First-principles data

Calculations on a defect pair of Al-site Zn and Al-site Zr in alpha-Al2O3 (R-3c, rhombohedral) (charge +1, spin 1/2, about C1 symmetry, nucleus: Al with 6 O at 1.85 to 2.02 Å, 2.02 Å from the atom with the most spin) with DD-PBE0 on HSE06 geometries yield a quadrupole coupling eQVzz/h of ²⁷Al of 4.24 MHz and a net spin on the atom (in its Voronoi cell) of -0.005 electrons. Calculations on Sr on Al's site in wurtzite AlN (P63mc) (charge 0, spin 1/2, about Cs symmetry, nucleus: Al with 4 N at 1.87 to 1.90 Å, 4.48 Å from the atom with the most spin, mean of 2 alike) with DD-PBE0 on HSE06 geometries yield a quadrupole coupling eQVzz/h of ²⁷Al of -2.83 MHz and a net spin on the atom (in its Voronoi cell) of 0.005 electrons. With r²SCAN on HSE06 geometries, we obtain for a defect pair of Hf-site Al and O-site N in ferroelectric orthorhombic HfO2 (charge +1, spin 1/2, on the O site with 3 Hf at a mean 2.10 Å, about C1 symmetry, nucleus: Al with 4 O at 1.81 to 2.02 Å and 1 N at 1.93 Å, part of the defect, 1.93 Å from the atom with the most spin) (remark: the electron may be partly the host's own) a quadrupole coupling eQVzz/h of ²⁷Al of -9.97 MHz and a net spin on the atom (in its Voronoi cell) of -0.006 electrons.